Computed values

[harmonic transition-state theory on r2SCAN+rVV10//rev-vdW-DF2] the reaction CH3CHCH* → CH2CHCH* + H* on Si/Ti-terminated C54-TiSi2(131) (axes a < b < c) (remark: the same calculation in rev-vdW-DF2 missed its lab check on barriers): log10 k_fwd (s⁻¹) at 200 °C = 10.3, log10 k_fwd (s⁻¹) at 300 °C = 10.8, log10 k_fwd (s⁻¹) at 400 °C = 11.1, common logarithm of the rate constant of the back reaction in s⁻¹ per site, at 300 °C and unit coverages = 10.9
[harmonic transition-state theory on optB88-vdW//rev-vdW-DF2] hfac* + CH3OH* → Hhfac* + CH3O* on Ru(0001), Hhfac: hexafluoroacetylacetone (enol), hfac: hexafluoroacetylacetonate (remark: the same calculation in rev-vdW-DF2 missed its lab check on barriers; a lower minimum lies just before the saddle): common logarithm of the rate constant of the forward reaction in s⁻¹ per site, at 200 °C and unit coverages = 12.2, common logarithm of the rate constant of the forward reaction in s⁻¹ per site, at 300 °C and unit coverages = 12.1, common logarithm of the rate constant of the forward reaction in s⁻¹ per site, at 400 °C and unit coverages = 12.0
[harmonic transition-state theory on optB88-vdW//rev-vdW-DF2] surface reaction WCl4_ads → WCl3_ads + Cl_ads on single-crystal W(110) (remark: the same calculation in rev-vdW-DF2 missed its lab check on barriers; further bonds break past the saddle): log10 k_fwd (s⁻¹) at 200 °C = 12.5, log10 k_fwd (s⁻¹) at 300 °C = 12.5, log10 k_fwd (s⁻¹) at 400 °C = 12.6, common logarithm of the rate constant of the back reaction in s⁻¹ per site, at 300 °C and unit coverages = 7.9
[harmonic transition-state theory on r2SCAN+rVV10//rev-vdW-DF2] reaction MoCp2Cl* → MoCp2* + Cl* on Mo(110) (remark: the same calculation in rev-vdW-DF2 missed its lab check on barriers; the barrier may be far too high, as the path may not begin at the reactant's lowest pose): log10 k_fwd (s⁻¹) at 200 °C = 5.6, log10 k_fwd (s⁻¹) at 300 °C = 7.0, log10 k_fwd (s⁻¹) at 400 °C = 8.1, common logarithm of the rate constant of the back reaction in s⁻¹ per site, at 300 °C and unit coverages = 4.3
[harmonic transition-state theory on rev-vdW-DF2] H2* → 2 H* on H-precovered Rh(211) (15.0 H/nm²), 1.07 nm² cell (remark: this method missed its lab check on clean surfaces' barriers; a pose with a barely broken bond is lower; an adsorbed state may be short-lived; only a state on top of the layer, and a chemisorbed one may have been missed; it may split as it lands; getting through the layer probably has a higher barrier): log10 k_fwd (s⁻¹) at 200 °C = 10.9, log10 k_fwd (s⁻¹) at 300 °C = 10.7, log10 k_fwd (s⁻¹) at 400 °C = 10.5
[harmonic transition-state theory on rev-vdW-DF2] reaction cyclo[CH(SiH)CHCHCHCH]* → cyclo[CH(Si)CHCHCHCH]* + H* on Ni/Si-terminated NiSi(010) (axes b < a < c) (remark: this method missed its lab check on barriers): log10 k_fwd (s⁻¹) at 200 °C = 7.4, log10 k_fwd (s⁻¹) at 300 °C = 8.5, log10 k_fwd (s⁻¹) at 400 °C = 9.2
[harmonic transition-state theory on r2SCAN+rVV10//rev-vdW-DF2] CCN(a) → C2(a) + N(a) on the (110) face of CsCl-prototype RuSi terminated by both Ru and Si (remark: the same calculation in rev-vdW-DF2 missed its lab check on barriers; a much lower path may exist): log10 k_fwd (s⁻¹) at 200 °C = -11.4, log10 k_fwd (s⁻¹) at 300 °C = -7.4, log10 k_fwd (s⁻¹) at 400 °C = -4.6, common logarithm of the rate constant of the back reaction in s⁻¹ per site, at 300 °C and unit coverages = -2.1
[harmonic transition-state theory on optB88-vdW//rev-vdW-DF2] reaction Ni(tmeda)Cl* + AlH(CH3)2Cl* → Ni(tmeda)(CH3)Cl* + AlH(CH3)Cl* on Al/Ni-terminated NiAl(110), tmeda: tetramethylethylenediamine (remark: the same calculation in rev-vdW-DF2 missed its lab check on barriers; only an estimate, as no saddle converged; further bonds break past the saddle): common logarithm of the rate constant of the forward reaction in s⁻¹ per site, at 200 °C and unit coverages = -2.3, common logarithm of the rate constant of the forward reaction in s⁻¹ per site, at 300 °C and unit coverages = 0.3, common logarithm of the rate constant of the forward reaction in s⁻¹ per site, at 400 °C and unit coverages = 2.2
[harmonic transition-state theory on rev-vdW-DF2] CH3I(a) → CH3(a) + I(a) on the Al-terminated (110) face of Al3Ta (remark: this method missed its lab check on barriers): log10 k_fwd (s⁻¹) at 200 °C = 7.4, log10 k_fwd (s⁻¹) at 300 °C = 8.3, log10 k_fwd (s⁻¹) at 400 °C = 9.0, common logarithm of the rate constant of the back reaction in s⁻¹ per site, at 300 °C and unit coverages = -6.3, log10 of the reaction probability per gas-surface collision at 300 °C = -2.8
[harmonic transition-state theory on rev-vdW-DF2] surface reaction CH2CCHCH_ads → C2H2_ads + CH2C_ads over Ir(111) (remark: this method missed its lab check on barriers): log10 k_fwd (s⁻¹) at 200 °C = 2.8, log10 k_fwd (s⁻¹) at 300 °C = 4.7, log10 k_fwd (s⁻¹) at 400 °C = 6.0, common logarithm of the rate constant of the back reaction in s⁻¹ per site, at 300 °C and unit coverages = 1.7
[harmonic transition-state theory on optB88-vdW//rev-vdW-DF2] CH3N(CH)CH2CN(CH3)CH3* + O* → CH3N(C)CH2CN(CH3)CH3* + OH* on Ni(111) (remark: the same calculation in rev-vdW-DF2 missed its lab check on barriers; a lower path, on which other bonds change too, may exist): common logarithm of the rate constant of the forward reaction in s⁻¹ per site, at 200 °C and unit coverages = 2.7, common logarithm of the rate constant of the forward reaction in s⁻¹ per site, at 300 °C and unit coverages = 4.7, common logarithm of the rate constant of the forward reaction in s⁻¹ per site, at 400 °C and unit coverages = 6.0, common logarithm of the rate constant of the back reaction in s⁻¹ per site, at 300 °C and unit coverages = 1.4
[harmonic transition-state theory on rev-vdW-DF2] dissociation of Mo(NH)(CO)4* into Mo(CO)4* and NH* on Mo/N-terminated β-Mo2N(001) (remark: this method missed its lab check on barriers): log10 k_fwd (s⁻¹) at 200 °C = 7.2, log10 k_fwd (s⁻¹) at 300 °C = 8.3, log10 k_fwd (s⁻¹) at 400 °C = 9.1